- orthorhombic Sc-V-Sn compound ScVSn$_{2}$ in Pmn2$_{1}$, spins alternating (001) planes: DFT (PBEsol) electronic DOS in a window of about ±0.2 eV centered on the Fermi energy 0.796 states/eV per atom, largest on-site spin moment 1.563 μ_B, total energy referenced to the ferromagnetically initialised calculation 2.75 meV per V atom
- cubic Sr-Pt compound SrPt$_{2}$ in Fd$\bar{3}$m: DFT (PBE) electronic DOS in a window of about ±0.2 eV centered on the Fermi energy 0.675 states/eV per atom